First-principles data

formula  symmetry  case  theory  result
Cd3SeS2(101) surface  Cc  -  r2SCAN+rVV10  surface energy per unit area 0.54 J/m2
Tl2MoO6  C2/c  -  DFT-r2SCAN  volume per atom 14.1 Å^3/atom
InZr2TiN5  P21  -  DFT-r2SCAN  volume per atom 11.8 Å^3/atom
Fr2RbScF6  Fm-3m  -  DFT-r2SCAN  net spin moment 0.00 μ_B/atom
La3Nb2Ge2  P4/nmm  -  DFT-r2SCAN  density ρ 6.72 g/cm³; decomposition energy ΔE_d (compound minus competing phases) 94 meV per atom; cohesive energy of the solid 5.19 eV atom⁻¹; DOS at E_F 0.60 per eV per atom
CoSn2Si2  P-3  -  DFT-r2SCAN  density ρ 5.71 g/cm³; decomposition energy ΔE_d (compound minus competing phases) 95 meV per atom; cohesive energy of the solid 4.26 eV atom⁻¹; DOS at E_F 0.29 per eV per atom
Co3Ag3Sb4  C2/m  -  r2SCAN+rVV10  density ρ 9.22 g/cm³; decomposition energy ΔE_d (compound minus competing phases) 111 meV per atom; cohesive energy of the solid 3.54 eV atom⁻¹; DOS at E_F 0.45 per eV per atom
ErYSeO6  P2_12_12_1  -  r2SCAN+rVV10  ΔE_f -2.60 eV atom⁻¹
YCu3Sb3  P6_3/m  -  r2SCAN+rVV10  net spin moment 0.00 μ_B/atom
FeCoAl2  P4/mmm  -  DFT-PBEsol  bulk modulus 193 GPa
CaRuInGe2  Pmmn  -  DFT-r2SCAN  volume per atom 20.8 Å^3/atom
Sr5C2Te  Imm2  -  DFT-r2SCAN  density ρ 3.20 g/cm³; decomposition energy ΔE_d (compound minus competing phases) 73 meV per atom; cohesive energy of the solid 3.82 eV atom⁻¹; DOS at E_F 0.51 per eV per atom
NbV2O6  P2_1  -  r2SCAN+U  volume per atom 10.6 Å^3/atom
Nb8V3N12  P-31m  -  DFT-r2SCAN  rigidity modulus 184 GPa; E 457 GPa
tulameenite (FePt2Cu)  -  (103) facet  DFT-r2SCAN  work function φ 4.76 eV
Cu2Cr3TeS4  P6/mmm  -  DFT-r2SCAN  largest local moment 2.96 μB; net magnetization 0.00 T; magnitude of the spin polarization at the Fermi level 0.00 %; energy of the lowest non-ferromagnetic order relative to the ferromagnetic state -40 meV per magnetic atom
TbInSb2  P4/mmm  -  r2SCAN+rVV10  ΔE_f -0.63 eV atom⁻¹
Mg3MoN4(111) surface  Fmm2  -  DFT-r2SCAN  surface energy per unit area 1.32 J/m2
AlCr2TiN4  R-3m  -  DFT-r2SCAN  density ρ 5.49 g/cm³; decomposition energy ΔE_d (compound minus competing phases) 341 meV per atom; cohesive energy of the solid 5.28 eV atom⁻¹; DOS at E_F 0.29 per eV per atom
FePdSbO5  Cc  -  r2SCAN+U+rVV10  volume per atom 11.8 Å^3/atom
CrO  Cccm  -  r2SCAN+U  largest local moment 2.87 μB; net magnetization 0.00 T; energy of the lowest non-ferromagnetic order relative to the ferromagnetic state -274.9 meV per magnetic atom
AuGeN  P21/m  -  DFT-r2SCAN  ΔE_f -0.03 eV atom⁻¹
Zr4CoPd4Pb4  P-42m  -  DFT-r2SCAN  calculated E_g 0.00 eV
D022-Mn3Ge  -  -  DFT-r2SCAN  volume per atom 13.8 Å^3/atom